Calculated properties

HSE run on MgCeLi2Se4 in P2/m finished: calculated bandgap energy = 1.7 eV